Computed values

A Ga atom (neighbours O at 1.85, 1.85, 1.89 and 2.19 Å; H at 1.69 Å; nearest metal Ga at 2.96 Å; 1.69 Å from the defect) at an O vacancy holding one H (charge 0; as H on metal; the missing O was bonded to 3 Ga; nearest metals Ga at 1.9 Å, Ga at 1.9 Å, Ga at 2.0 Å, Ga at 3.1 Å and Ga at 3.6 Å) in non-crystalline In-Ga oxide of metal composition In:Ga = 1:5 was studied in HSE06 on r²SCAN geometries (remark: not checked against measurements; a learned potential made the glass; this method's Ga and In couplings were 30 to 70% too small in two measured radicals; the isotropic part lacks core polarization; this form is never the stable one in HSE06), where its isotropic hyperfine parameter for ⁶⁹Ga equals 156 MHz, its principal value of A(⁶⁹Ga) with the smallest magnitude equals 148 MHz, its ⁶⁹Ga hyperfine tensor eigenvalue of second-largest magnitude equals 149 MHz and its largest-magnitude principal value of the ⁶⁹Ga hyperfine tensor equals 172 MHz.

The substitutional Ag-F pair (both on Cu sites) in Cu in Fm-3m (108-site supercell, 2.80 Å apart, on lattice sites 2.53 Å apart, sharing no host neighbours) was studied in r2SCAN meta-GGA, where its d_min(F-Cu) equals 2.22 Å and its offset Δr(F) from the lattice site equals 0.40 Å.